compound  space group  method  calculated widest band gap in the vicinity of the Fermi level [eV]  calculated gap between the highest occupied and lowest unoccupied levels [eV]
Ti3Si5C8  R3m, No. 160  PBEsol  0.860  0.860